Computed values

Crystal & Space group & Theory & Result \\
\hline
AlO5ScSr2 & Ima2 & DFT-r2SCAN & √⟨u_a²⟩ of Al at 298 K 0.061 angstrom; RMS atomic displacement (Al, b axis, 298 K) 0.066 angstrom; rms thermal displacement of Al atoms parallel to c at 298 K 0.067 angstrom; √⟨u_a²⟩ of O at 298 K 0.088 angstrom; RMS atomic displacement (O, b axis, 298 K) 0.086 angstrom; rms thermal displacement of O atoms parallel to c at 298 K 0.098 angstrom \\
chalcopyrite BCuS2 & - & DFT-r2SCAN & rms thermal displacement of Cu atoms parallel to c at 298 K 0.096 angstrom; root-mean-square displacement of copper perpendicular to the c axis at 298 K 0.092 angstrom; rms thermal displacement of B atoms parallel to c at 298 K 0.075 angstrom; root-mean-square displacement of boron perpendicular to the c axis at 298 K 0.075 angstrom; rms thermal displacement of S atoms parallel to c at 298 K 0.071 angstrom; root-mean-square displacement of sulfur perpendicular to the c axis at 298 K 0.068 angstrom \\
Ba3InLaO6 & R-3c & DFT-r2SCAN & rms thermal displacement of O atoms parallel to c at 298 K 0.091 angstrom; root-mean-square displacement of oxygen perpendicular to the c axis at 298 K 0.103 angstrom \\
AgCaO4V & Pnma & DFT-r2SCAN & √⟨u_a²⟩ of V at 298 K 0.080 angstrom; RMS atomic displacement (V, b axis, 298 K) 0.076 angstrom; rms thermal displacement of V atoms parallel to c at 298 K 0.078 angstrom; √⟨u_a²⟩ of O at 298 K 0.104 angstrom; RMS atomic displacement (O, b axis, 298 K) 0.114 angstrom; rms thermal displacement of O atoms parallel to c at 298 K 0.113 angstrom \\
BiMnO(AsO4) & P-1 & r²SCAN+U & √⟨u_a²⟩ of As at 298 K 0.084 angstrom; RMS atomic displacement (As, b axis, 298 K) 0.079 angstrom; rms thermal displacement of As atoms parallel to c at 298 K 0.080 angstrom; √⟨u_a²⟩ of O at 298 K 0.102 angstrom; RMS atomic displacement (O, b axis, 298 K) 0.104 angstrom; rms thermal displacement of O atoms parallel to c at 298 K 0.107 angstrom \\
Bi2ClO4Y & P4/mmm & DFT-r2SCAN & rms thermal displacement of Y atoms parallel to c at 298 K 0.088 angstrom; root-mean-square displacement of yttrium perpendicular to the c axis at 298 K 0.070 angstrom; rms thermal displacement of Bi atoms parallel to c at 298 K 0.077 angstrom; root-mean-square displacement of bismuth perpendicular to the c axis at 298 K 0.074 angstrom; rms thermal displacement of O atoms parallel to c at 298 K 0.095 angstrom; root-mean-square displacement of oxygen perpendicular to the c axis at 298 K 0.079 angstrom \\
Ba2ClInO3 & P4/nmm & DFT-r2SCAN & rms thermal displacement of Cl atoms parallel to c at 298 K 0.119 angstrom; root-mean-square displacement of chlorine perpendicular to the c axis at 298 K 0.108 angstrom \\
BLiO4Si & I-4 & DFT-r2SCAN & rms thermal displacement of Li atoms parallel to c at 298 K 0.135 angstrom; root-mean-square displacement of lithium perpendicular to the c axis at 298 K 0.099 angstrom; rms thermal displacement of Si atoms parallel to c at 298 K 0.060 angstrom; root-mean-square displacement of silicon perpendicular to the c axis at 298 K 0.058 angstrom; rms thermal displacement of B atoms parallel to c at 298 K 0.066 angstrom; root-mean-square displacement of boron perpendicular to the c axis at 298 K 0.065 angstrom \\
monoclinic neodymium aluminium borate & C2/c & DFT-r2SCAN & √⟨u_a²⟩ of B at 298 K 0.065 angstrom; RMS atomic displacement (B, b axis, 298 K) 0.059 angstrom; rms thermal displacement of B atoms parallel to c at 298 K 0.068 angstrom; √⟨u_a²⟩ of O at 298 K 0.074 angstrom; RMS atomic displacement (O, b axis, 298 K) 0.068 angstrom; rms thermal displacement of O atoms parallel to c at 298 K 0.077 angstrom \\
CuS2Tm & Pnma & DFT-r2SCAN & √⟨u_a²⟩ of S at 298 K 0.091 angstrom; RMS atomic displacement (S, b axis, 298 K) 0.087 angstrom; rms thermal displacement of S atoms parallel to c at 298 K 0.091 angstrom \\
GeScTb & I4/mmm & DFT-r2SCAN & rms thermal displacement of Tb atoms parallel to c at 298 K 0.073 angstrom; root-mean-square displacement of terbium perpendicular to the c axis at 298 K 0.086 angstrom; rms thermal displacement of Sc atoms parallel to c at 298 K 0.099 angstrom; root-mean-square displacement of scandium perpendicular to the c axis at 298 K 0.087 angstrom; rms thermal displacement of Ge atoms parallel to c at 298 K 0.078 angstrom; root-mean-square displacement of germanium perpendicular to the c axis at 298 K 0.083 angstrom \\
FeO6SbSn & P42nm & r²SCAN+U & rms thermal displacement of Fe atoms parallel to c at 298 K 0.054 angstrom; root-mean-square displacement of iron perpendicular to the c axis at 298 K 0.066 angstrom; rms thermal displacement of Sn atoms parallel to c at 298 K 0.048 angstrom; root-mean-square displacement of tin perpendicular to the c axis at 298 K 0.057 angstrom; rms thermal displacement of Sb atoms parallel to c at 298 K 0.046 angstrom; root-mean-square displacement of antimony perpendicular to the c axis at 298 K 0.053 angstrom \\
Ca3Cu2Mg2Sb4 & P-3m1 & r²SCAN+rVV10 & rms thermal displacement of Ca atoms parallel to c at 298 K 0.100 angstrom; root-mean-square displacement of calcium perpendicular to the c axis at 298 K 0.109 angstrom; rms thermal displacement of Mg atoms parallel to c at 298 K 0.111 angstrom; root-mean-square displacement of magnesium perpendicular to the c axis at 298 K 0.107 angstrom; rms thermal displacement of Cu atoms parallel to c at 298 K 0.159 angstrom; root-mean-square displacement of copper perpendicular to the c axis at 298 K 0.099 angstrom \\
AlCrO8W2 & P2/c & r²SCAN+U & √⟨u_a²⟩ of W at 298 K 0.051 angstrom; RMS atomic displacement (W, b axis, 298 K) 0.052 angstrom; rms thermal displacement of W atoms parallel to c at 298 K 0.050 angstrom; √⟨u_a²⟩ of O at 298 K 0.065 angstrom; RMS atomic displacement (O, b axis, 298 K) 0.067 angstrom; rms thermal displacement of O atoms parallel to c at 298 K 0.068 angstrom \\
Rb2UO2Cl4·2H2O & P-1 & DFT-r2SCAN & √⟨u_a²⟩ of Rb at 298 K 0.208 angstrom; RMS atomic displacement (Rb, b axis, 298 K) 0.207 angstrom; rms thermal displacement of Rb atoms parallel to c at 298 K 0.174 angstrom; √⟨u_a²⟩ of U at 298 K 0.158 angstrom; RMS atomic displacement (U, b axis, 298 K) 0.174 angstrom; rms thermal displacement of U atoms parallel to c at 298 K 0.150 angstrom \\
Ni4Sc3Si4 & Immm & DFT-r2SCAN & √⟨u_a²⟩ of Si at 298 K 0.065 angstrom; RMS atomic displacement (Si, b axis, 298 K) 0.069 angstrom; rms thermal displacement of Si atoms parallel to c at 298 K 0.067 angstrom \\
CaF5Ti & C2/c & r²SCAN+U & √⟨u_a²⟩ of F at 298 K 0.148 angstrom; RMS atomic displacement (F, b axis, 298 K) 0.137 angstrom; rms thermal displacement of F atoms parallel to c at 298 K 0.151 angstrom \\
Gd2Mo2O7 & I41/a & r²SCAN+U & rms thermal displacement of Gd atoms parallel to c at 298 K 0.083 angstrom; root-mean-square displacement of gadolinium perpendicular to the c axis at 298 K 0.082 angstrom; rms thermal displacement of Mo atoms parallel to c at 298 K 0.054 angstrom; root-mean-square displacement of molybdenum perpendicular to the c axis at 298 K 0.055 angstrom; rms thermal displacement of O atoms parallel to c at 298 K 0.078 angstrom; root-mean-square displacement of oxygen perpendicular to the c axis at 298 K 0.078 angstrom \\
dihafnium silicide & I4/mcm & DFT-r2SCAN & rms thermal displacement of Hf atoms parallel to c at 298 K 0.058 angstrom; root-mean-square displacement of hafnium perpendicular to the c axis at 298 K 0.057 angstrom; rms thermal displacement of Si atoms parallel to c at 298 K 0.064 angstrom; root-mean-square displacement of silicon perpendicular to the c axis at 298 K 0.062 angstrom \\
Al7C3N3 & P63mc & DFT-r2SCAN & rms thermal displacement of Al atoms parallel to c at 298 K 0.059 angstrom; root-mean-square displacement of aluminum perpendicular to the c axis at 298 K 0.062 angstrom; rms thermal displacement of C atoms parallel to c at 298 K 0.062 angstrom; root-mean-square displacement of carbon perpendicular to the c axis at 298 K 0.060 angstrom; rms thermal displacement of N atoms parallel to c at 298 K 0.058 angstrom; root-mean-square displacement of nitrogen perpendicular to the c axis at 298 K 0.064 angstrom \\
moganite (silicon dioxide) & C2/c & DFT-r2SCAN & √⟨u_a²⟩ of Si at 298 K 0.076 angstrom; RMS atomic displacement (Si, b axis, 298 K) 0.080 angstrom; rms thermal displacement of Si atoms parallel to c at 298 K 0.078 angstrom; √⟨u_a²⟩ of O at 298 K 0.105 angstrom; RMS atomic displacement (O, b axis, 298 K) 0.107 angstrom; rms thermal displacement of O atoms parallel to c at 298 K 0.108 angstrom \\
C6MgN6Na4S6 & P-31c & DFT-r2SCAN & rms thermal displacement of N atoms parallel to c at 298 K 0.180 angstrom; root-mean-square displacement of nitrogen perpendicular to the c axis at 298 K 0.162 angstrom; rms thermal displacement of S atoms parallel to c at 298 K 0.188 angstrom; root-mean-square displacement of sulfur perpendicular to the c axis at 298 K 0.163 angstrom \\
F2OSeTb2 & P63/m & DFT-r2SCAN & rms thermal displacement of F atoms parallel to c at 298 K 0.085 angstrom; root-mean-square displacement of fluorine perpendicular to the c axis at 298 K 0.089 angstrom \\
Bi2AlCrO6 & R3 & r²SCAN+U & rms thermal displacement of Bi atoms parallel to c at 298 K 0.068 angstrom; root-mean-square displacement of bismuth perpendicular to the c axis at 298 K 0.079 angstrom; rms thermal displacement of Al atoms parallel to c at 298 K 0.065 angstrom; root-mean-square displacement of aluminum perpendicular to the c axis at 298 K 0.063 angstrom; rms thermal displacement of Cr atoms parallel to c at 298 K 0.059 angstrom; root-mean-square displacement of chromium perpendicular to the c axis at 298 K 0.057 angstrom \\
Ca5FSb3 & I4/mcm & r²SCAN+rVV10 & rms thermal displacement of Ca atoms parallel to c at 298 K 0.113 angstrom; root-mean-square displacement of calcium perpendicular to the c axis at 298 K 0.113 angstrom; rms thermal displacement of Sb atoms parallel to c at 298 K 0.102 angstrom; root-mean-square displacement of antimony perpendicular to the c axis at 298 K 0.097 angstrom; rms thermal displacement of F atoms parallel to c at 298 K 0.092 angstrom; root-mean-square displacement of fluorine perpendicular to the c axis at 298 K 0.109 angstrom \\
In3Na4O8Tl & R-3m & DFT-r2SCAN & rms thermal displacement of Na atoms parallel to c at 298 K 0.094 angstrom; root-mean-square displacement of sodium perpendicular to the c axis at 298 K 0.106 angstrom; rms thermal displacement of Tl atoms parallel to c at 298 K 0.084 angstrom; root-mean-square displacement of thallium perpendicular to the c axis at 298 K 0.061 angstrom; rms thermal displacement of In atoms parallel to c at 298 K 0.078 angstrom; root-mean-square displacement of indium perpendicular to the c axis at 298 K 0.061 angstrom \\
MgZr(PO4)2·4H2O & P-1 & DFT-r2SCAN & √⟨u_a²⟩ of H at 298 K 0.196 angstrom; RMS atomic displacement (H, b axis, 298 K) 0.210 angstrom; rms thermal displacement of H atoms parallel to c at 298 K 0.202 angstrom; √⟨u_a²⟩ of P at 298 K 0.076 angstrom; RMS atomic displacement (P, b axis, 298 K) 0.079 angstrom; rms thermal displacement of P atoms parallel to c at 298 K 0.074 angstrom \\
GeMnO6Te & P-31c & r²SCAN+U & rms thermal displacement of O atoms parallel to c at 298 K 0.078 angstrom; root-mean-square displacement of oxygen perpendicular to the c axis at 298 K 0.072 angstrom \\
Ca2PtGaO6 & P21/c & DFT-r2SCAN & √⟨u_a²⟩ of Ga at 298 K 0.064 angstrom; RMS atomic displacement (Ga, b axis, 298 K) 0.064 angstrom; rms thermal displacement of Ga atoms parallel to c at 298 K 0.063 angstrom; √⟨u_a²⟩ of O at 298 K 0.077 angstrom; RMS atomic displacement (O, b axis, 298 K) 0.079 angstrom; rms thermal displacement of O atoms parallel to c at 298 K 0.078 angstrom \\
Ca3TeO6 & R-3 & DFT-r2SCAN & rms thermal displacement of Ca atoms parallel to c at 298 K 0.079 angstrom; root-mean-square displacement of calcium perpendicular to the c axis at 298 K 0.073 angstrom; rms thermal displacement of Te atoms parallel to c at 298 K 0.061 angstrom; root-mean-square displacement of tellurium perpendicular to the c axis at 298 K 0.057 angstrom; rms thermal displacement of O atoms parallel to c at 298 K 0.085 angstrom; root-mean-square displacement of oxygen perpendicular to the c axis at 298 K 0.081 angstrom \\
Ba3GaO4F & I4/mcm & DFT-r2SCAN & rms thermal displacement of Ba atoms parallel to c at 298 K 0.095 angstrom; root-mean-square displacement of barium perpendicular to the c axis at 298 K 0.102 angstrom; rms thermal displacement of Ga atoms parallel to c at 298 K 0.064 angstrom; root-mean-square displacement of gallium perpendicular to the c axis at 298 K 0.082 angstrom; rms thermal displacement of O atoms parallel to c at 298 K 0.096 angstrom; root-mean-square displacement of oxygen perpendicular to the c axis at 298 K 0.131 angstrom \\
PbICl & Pnma & r²SCAN+rVV10 & √⟨u_a²⟩ of Pb at 298 K 0.184 angstrom; RMS atomic displacement (Pb, b axis, 298 K) 0.176 angstrom; rms thermal displacement of Pb atoms parallel to c at 298 K 0.199 angstrom; √⟨u_a²⟩ of I at 298 K 0.131 angstrom; RMS atomic displacement (I, b axis, 298 K) 0.128 angstrom; rms thermal displacement of I atoms parallel to c at 298 K 0.123 angstrom \\